Calculated properties

Formula & Space group & Method & Formation energy [eV atom⁻¹] \\
\hline
monoclinic Zn$_{2}$Sn$_{2}$SbP$_{3}$ & C2, no. 5 & r²SCAN+rVV10 & -0.19 \\
Mg2PtGa & P63/mmc & r2SCAN & -0.71 \\
MgIn2SiP4 & Pc & r²SCAN+rVV10 & -0.42 \\
BeGa2GeAs4 & I-42m & r2SCAN & -0.34 \\
MgTi2O3 & R-3m & r2SCAN & -2.78 \\
rhombohedral Ba$_{4}$Pt$_{2}$HfTiO$_{12}$ & R$\bar{3}$m, no. 166 & r²SCAN+rVV10 & -2.71 \\
monoclinic ZnInGaO$_{4}$ & P2/m, no. 10 & HSE06 & -1.74 \\
monoclinic BiHgO$_{2}$Cl & P2$_{1}$/m, no. 11 & r²SCAN+D4 & -1.03 \\